First-principles data

amorphous SiO2 with 4.1 OH per 100 Å² of surface, reaction O-H* + HfCp(NMe2)3 → O-Hf(C5H5)(NMe2)2* + HNMe2 (HfCp(NMe2)3 = (cyclopentadienyl)tris(dimethylamido)hafnium) at a full inhibitor layer of trimethoxy(phenyl)silane (bound by SiPh(OMe)3 + H* → SiC8H11O2* + CH4O; 2.1 per nm²), 1.45 nm² supercell; r2SCAN+rVV10 (remark: an unconfirmed saddle; one patch of a glass that a learned potential made; the slab has a lower form); Bader charge of the reacting O atom at the transition state: -1.59 e; Bader charge of the reacting H atom at the transition state: 0.48 e; Bader charge of the reacting Hf atom at the transition state: 2.42 e; Bader charge of the reacting N atom at the transition state: -1.20 e
amorphous HfO2 with 6.7 OH per 100 Å² of surface, reaction Hf(NMe2)4 → HfC8H24N4(H)* (in which the surface's O-H bond parts, with what it took from the surface in brackets; Hf(NMe2)4 = tetrakis(dimethylamido)hafnium) at a full inhibitor layer of trichloro(propyl)silane (bound by Si(nPr)Cl3 + H* → SiC3H7Cl2* + HCl; 2.5 per nm²), less one molecule per cell,, 1.19 nm² supercell; r2SCAN+rVV10 (remark: one patch of a glass that a learned potential made); Bader charge of the reacting O atom at the transition state: -1.32 e; Bader charge of the reacting H atom at the transition state: 0.57 e; Bader charge of the reacting N atom at the transition state: -1.22 e
amorphous TiO2 with 4.1 OH per 100 Å² of surface, reaction O-H* + Ru(tmm)(CO)3 → O-Ru(CO)3(tmm·H)* (Ru(tmm)(CO)3 = tricarbonyl(trimethylenemethane)ruthenium) at a full inhibitor layer of 3-hexyne (bound by hexyne + H* → C6H11*; 2.7 per nm²), 1.46 nm² supercell; r2SCAN+rVV10 (remark: one patch of a glass that a learned potential made); Bader charge of the reacting O atom at the transition state: -1.16 e; Bader charge of the reacting H atom at the transition state: 0.49 e; Bader charge of the reacting Ru atom at the transition state: 1.03 e; Bader charge of the reacting C atom at the transition state: -0.17 e